Calculated properties

Sc2O [I41/amd]; PBEsol; ΔE_f -2.1 eV/atom